Cu$_2$LiCsBr$_4$(100) slab [I222, orthorhombic], 9.8 Å film by r2SCAN → electron affinity 2.57 eV
Al$_5$PAsSb$_3$(010) slab [Imm2, orthorhombic], 8.4 Å film by PBEsol → surface energy σ 0.67 J/m²
Sn$_4$S$_7$O [R3m, rhombohedral] by PBEsol → shear modulus (VRH average) 29.95 GPa, VRH Young's modulus 74.06 GPa, Γ-point frequency of the computational cell's topmost phonon branch 400.9 1/cm, excess enthalpy over a mechanical mixture of Fd$\bar{3}$m SnS$_2$ and Fd$\bar{3}$m SnO$_2$ 20.25 meV/atom, Poisson's ratio (Voigt–Reuss–Hill average) 0.236, longitudinal wave velocity of the polycrystalline aggregate 4.390 km s⁻¹
Bi$_2$Mg$_2$Ca [Fmmm, orthorhombic] by HSEsol (remark: doubtful: the gap is so narrow that the bands may be crossed or inverted) → calculated E$_{gap}$ 0.14 eV
Ga$_2$GeS(110) slab [I$\bar{4}$2d, tetragonal], 4.0 Å film by GLLB-SC → calculated E$_{gap}$ 2.49 eV
V9W [P21/m], (010) surface, 4.2 Å film by WC → WF 4.30 eV
CrBaS$_2$(100) slab [P4/nmm, tetragonal], 11.4 Å film by TASK → average DOS within approximately ±0.2 eV of the Fermi level 0.255 states/eV per atom, spin polarisation near the Fermi level 100 %, maximum spin magnetic moment on a single atom 3.999 Bohr magnetons
ScPoBr [Pmmn], sheet, 1 layer by r2SCAN+D3(BJ) → calculated minimum direct band gap 0.714 eV
InCa$_2$(010) slab [Pnma, orthorhombic], 8.0 Å film by r2SCAN → WF 3.25 eV
In$_7$Pt$_3$ [Im$\bar{3}$m, cubic], $\mathrm{Li_{In}}$ center (4-fold site), 1 in 28 by r2SCAN → average DOS within approximately ±0.4 eV of the Fermi level 0.263 states/eV per atom
GeSi$_2$C$_2$Sn [P1, triclinic] by r2SCAN → unit-cell parameter a 4.971 Å, b-axis length 4.992 Å, cell parameter along the c axis 7.765 Å
EuFe2Si2 [I4/mmm], Hf substituting for Eu, 1 in 5 by r2SCAN (remark: doubtful: it relaxed to a cell whose proportions differ from the given one's by over 8%) → substitution energy E$_{sub}$ -0.21 eV
NiZrGe(001) slab [Pnma, orthorhombic], 7.3 Å film by r2SCAN → surface energy σ 2.43 J/m²
ZnCuOS(11$\bar{2}$0) slab [P3m1, trigonal], 6.6 Å film by PBEsol → WF 5.64 eV
B2 AlY, neutral $\mathrm{Al_{Y}}$ center, 32-atom cell by r2SCAN → mean radial shift ⟨Δr⟩ of the defect's first neighbours (negative if inward) -0.162 Å, greatest distance moved by any host atom 0.162 Å
CoNb(001) slab [Pnma, orthorhombic], 7.5 Å film by HSE06 → WF 4.07 eV
DyRbO$_2$ [R$\bar{3}$m, rhombohedral] by PBEsol → average DOS within approximately ±0.4 eV of the Fermi level 1.109 states/eV per atom, spin polarisation near the Fermi level -100 %, maximum spin magnetic moment on a single atom 4.827 Bohr magnetons
thortveitite (Sc$_2$Si$_2$O$_7$), $\mathrm{Se_{Sc}}$ center, 1 in 8 by PBEsol → substitution energy E$_{sub}$ 9.87 eV
MgSiO3 post-perovskite [Cmcm], Co substituting for Mg, 1 in 6 by r2SCAN+rVV10 → total spin moment per cell 3 Bohr magnetons, maximum spin magnetic moment on a single atom 2.648 Bohr magnetons
ZrSnS4 [C2/c], sheet, 1 layer by TM → ionization potential 6.79 eV
Sn$_4$Ni$_2$Pt [R$\bar{3}$m, rhombohedral], neutral $\mathrm{V_{Sn}}$ center (10-fold site), 28-atom cell, from the pure elements by r2SCAN → formation enthalpy 1.38 eV
Ba2Ag3Al4Sn [P-4m2], neutral Ba vacancy, 30-atom cell, from the pure elements by HSE06 (remark: doubtful: it includes the strain energy of another functional's geometry) → formation enthalpy 3.20 eV
Sn3TeSe8 [R-3m] by HSE06+D3(BJ) → calculated E$_{gap}$ 0.34 eV
Li2TiTeO6 [R3], Zn substituting for Li (3-fold site), 1 in 8 by r2SCAN → unit-cell parameter a 5.074 Å, cell parameter along the c axis 13.49 Å, mean dopant-site bond length (CN = 3) 1.970 Å, change in cell volume per atom 1.780 %